Computed values

When a Mg atom (bonded to 3 C, and to 3 O of the surface) of intact adsorbed MgCp2 on bare m-HfO₂(1̄11) surface (coverage 0.76 per nm²) is calculated with r²SCAN ΔSCF on r²SCAN+rVV10 geometries (remark: not checked against measurements; partly dissociated, with a bond stretched by over 18%), the core-level Mg 2p3/2 binding-energy shift (relative to Mg bonded to 10 C in gaseous MgCp2) is -1.23 eV, the initial-state part of the Mg 2p3/2 shift (relative to Mg bonded to 10 C in gaseous MgCp2) is 0.09 eV and the final-state (screening) part of the Mg 2p3/2 shift (relative to Mg bonded to 10 C in gaseous MgCp2) is -1.32 eV. When a surface Mg atom (bonded to H and 5 O; level with the adsorbate-free surface's top heavy atom; one of 2 alike) beside intact adsorbed SiH3(NMe2) on pristine MgO (100) facet (coverage 0.71 per nm²) is calculated with HSE06 ΔSCF on r²SCAN+rVV10 geometries (remark: its lab check passed, but had no case like this), the core-level Mg 2p3/2 binding-energy shift (relative to the substrate's own line) is 0.58 eV. We ran r²SCAN ΔSCF on r²SCAN+rVV10 geometries on a Mg atom (bonded to 6 C, and to 2 O of the surface) of intact adsorbed MgCp2 on a-SiO₂ functionalized with OH at 4.1 groups/nm² (coverage 0.69 per nm²) (remark: not checked against measurements; one small patch, and a learned potential made the glass; the surface is metastable, as it has a lower form; partly dissociated, with a bond stretched by over 18%) and found that its core-level Mg 2p3/2 binding-energy shift (relative to Mg bonded to 10 C in gaseous MgCp2) is -0.40 eV and its initial-state part of the Mg 2p3/2 shift (relative to Mg bonded to 10 C in gaseous MgCp2) is 0.26 eV.